Computed values

crystal; case; method; remark; lower bound on log10(r_uptake on Cu(111) / r_uptake on Si2N2O) at 150 °C; lower bound on log10(r_uptake on Cu(111) / r_uptake on Si2N2O) at 250 °C; lower bound on log10(r_uptake on Cu(111) / r_uptake on Si2N2O) at 350 °C; upper bound on log10 of the uptake-rate ratio, Cu(111) to Si2N2O, at 150 °C; upper bound on log10 of the uptake-rate ratio, Cu(111) to Si2N2O, at 250 °C; upper bound on log10 of the uptake-rate ratio, Cu(111) to Si2N2O, at 350 °C
bare Cu(111) versus amorphous Si2N2O with 1.7 NH2, 3.4 OH and 3.4 NH per nm²; "initial uptake of HfCl4 after the inhibitor (dimethylamino)trimethylsilane (100 Pa; a layer with a one-molecule gap in each cell wherever it stays), precursor at 10 Pa"; transition-state theory on r2SCAN+rVV10 (no better than guessing on published processes); "this method missed its lab check on sticking probabilities; first steps on ideal surfaces, not a film's selectivity; one patch of a glass that a learned potential made; the limits are for a further step that takes 1 s or no time; the slab has a lower form; this approach missed its lab check on selectivity"; -2.7; -4.5; -5.6; 0.3; 1; 1.6